Calculated properties

SSeSn (space group P3m1, No. 156), P3m1 order with 40% unlike pairs
functional: PET-OMat-S+D3(BJ) (machine-learned potential)
E_f: -0.4 eV per atom

Co6NiPt (space group P-6m2, No. 187)
functional: BLYP
remark: doubtful: it includes the strain energy of another functional's geometry
E_f: 0.0 eV per atom

AlN4Y3 (space group P3m1, No. 156)
functional: WC
remark: doubtful: it includes the strain energy of another functional's geometry
E_f: -1.7 eV per atom

O8Si3Zr (space group C2/m, No. 12)
functional: SevenNet-0 (machine-learned potential)
E_f: -2.7 eV per atom